According to DFT-LDA, BiCa4ISSe (I-4m2) has an arithmetic mean of the Voigt and Reuss shear moduli of 29.64 GPa, a Hill-averaged Young's modulus of 72.90 GPa, a highest Γ-point phonon frequency of the simulation cell of 233.1 cm^-1, a Voigt-Reuss-Hill Poisson ratio ν_VRH of 0.230, an isotropic aggregate V_P of 4.303 km s⁻¹ and a speed of sound (shear waves, polycrystal) of 2.548 km s⁻¹.
According to DFT-LDA, intermetallic MgBi2 (I4122) has an arithmetic mean of the Voigt and Reuss shear moduli of 10.87 GPa, a Hill-averaged Young's modulus of 29.42 GPa, an elastic stiffness c11 of 39.62 GPa, an elastic stiffness c12 of 35.57 GPa, an elastic stiffness c13 of 24.06 GPa and an elastic stiffness c33 of 53.45 GPa.
At the DFT (PBEsol) level, BIn2P3 (I-4m2) shows an arithmetic mean of the Voigt and Reuss shear moduli of 40.27 GPa, a Hill-averaged Young's modulus of 104.5 GPa, an elastic stiffness c11 of 141.0 GPa, an elastic stiffness c12 of 39.89 GPa and an elastic stiffness c13 of 65.17 GPa.
At the r2SCAN meta-GGA level, intermetallic Ba2Hg3Ga (Pmm2) shows an arithmetic mean of the Voigt and Reuss shear moduli of 11.62 GPa, a Hill-averaged Young's modulus of 30.95 GPa, a Voigt-Reuss-Hill Poisson ratio ν_VRH of 0.332, an isotropic aggregate V_P of 2.344 km s⁻¹, a speed of sound (shear waves, polycrystal) of 1.177 km s⁻¹ and an elastic Debye temperature θ_D of 124.8 K.
At the PET-OMat-S (machine-learned potential) level, molybdenum gallium arsenide (MoGaAs) (P4/nmm) shows an arithmetic mean of the Voigt and Reuss shear moduli of 79.60 GPa, a Hill-averaged Young's modulus of 201.5 GPa, an elastic stiffness c11 of 223.0 GPa, an elastic stiffness c12 of 133.3 GPa, an elastic stiffness c13 of 73.32 GPa and an elastic stiffness c33 of 283.3 GPa.
According to EAM (force field), TaCuAl (Imma) (remark: doubtful: it relaxed to a cell whose proportions differ from the given one's by over 8%) has an arithmetic mean of the Voigt and Reuss shear moduli of 38.32 GPa, a Hill-averaged Young's modulus of 104.0 GPa, a Voigt-Reuss-Hill Poisson ratio ν_VRH of 0.358, an isotropic aggregate V_P of 4.186 km s⁻¹, a speed of sound (shear waves, polycrystal) of 1.970 km s⁻¹ and an elastic Debye temperature θ_D of 266.4 K.
According to PET-OMat-S (machine-learned potential), magnesium cadmium sulfide (MgCd4S5) (Imm2) has an arithmetic mean of the Voigt and Reuss shear moduli of 18.24 GPa, a Hill-averaged Young's modulus of 49.16 GPa, a highest Γ-point phonon frequency of the simulation cell of 331.1 cm^-1, a Voigt-Reuss-Hill Poisson ratio ν_VRH of 0.347, an isotropic aggregate V_P of 4.346 km s⁻¹ and a speed of sound (shear waves, polycrystal) of 2.102 km s⁻¹.
According to DFT (PBEsol), Sr2CN2F2 (P-3m1) has an arithmetic mean of the Voigt and Reuss shear moduli of 17.14 GPa, a Hill-averaged Young's modulus of 47.36 GPa, an elastic stiffness c11 of 97.99 GPa, an elastic stiffness c12 of 42.56 GPa and an elastic stiffness c13 of 50.29 GPa.
According to DFT (PBEsol), NaTaN2 (R-3m) has an arithmetic mean of the Voigt and Reuss shear moduli of 101.4 GPa, a Hill-averaged Young's modulus of 246.1 GPa, an elastic stiffness c11 of 429.3 GPa, an elastic stiffness c12 of 83.37 GPa and an elastic stiffness c13 of 39.44 GPa.
According to Stillinger-Weber (force field), CdSe3Te2Zn4 (R3m) has an arithmetic mean of the Voigt and Reuss shear moduli of 27.53 GPa, a Hill-averaged Young's modulus of 72.61 GPa, an elastic stiffness c11 of 119.0 GPa, an elastic stiffness c12 of 54.52 GPa, an elastic stiffness c13 of 41.46 GPa and an elastic stiffness c33 of 95.46 GPa.
According to GFN1-xTB (tight binding), Al3As3GaSb (R3m) has an arithmetic mean of the Voigt and Reuss shear moduli of 24.74 GPa, a Hill-averaged Young's modulus of 63.85 GPa, an elastic stiffness c11 of 92.73 GPa, an elastic stiffness c12 of 39.01 GPa, an elastic stiffness c13 of 29.62 GPa and an elastic stiffness c33 of 78.17 GPa.
According to MACE-MPA-0 (machine-learned potential), intermetallic SrTiPt2Al (I-4m2) has an arithmetic mean of the Voigt and Reuss shear moduli of 28.92 GPa, a Hill-averaged Young's modulus of 77.71 GPa, an elastic stiffness c11 of 115.6 GPa, an elastic stiffness c12 of 62.52 GPa, an elastic stiffness c13 of 69.77 GPa and an elastic stiffness c33 of 110.1 GPa.